Sc8C3O6 (space group P-31m) by r2SCAN => V/N 12.3 A^3/atom
CdSnBr₄ (space group C2/m) by HSE06 => computed smallest direct gap 3.42 eV
Mo3IrZn (space group Cmmm) by r2SCAN => bulk modulus B_0 240 GPa
NbMoAs2S4 (space group P-1) by r2SCAN => mass density 4.59 g/cm^3, energy relative to the most stable decomposition products 20 meV/atom, crystal binding energy relative to isolated atoms 4.50 eV atom⁻¹, total density of states (TDOS) at E_F 0.34 per eV per atom
LaCoGe₂ (131) (space group Cmcm) by r2SCAN (remark: on (131), with the saddle 0.10 eV below the gas) => dissociative adsorption barrier of gas-phase NH₃ (r2SCAN) 0.00 eV
CsK7Si8 (space group P23) by r2SCAN+rVV10 => mass density 2.07 g/cm^3, energy relative to the most stable decomposition products 5 meV/atom, crystal binding energy relative to isolated atoms 3.01 eV atom⁻¹
Ca₃SbN (space group Cmcm) by r2SCAN => shear modulus 34 GPa, E 83 GPa
Nb2CoAl3 (space group P4/mmm) by r2SCAN => bulk modulus B_0 159 GPa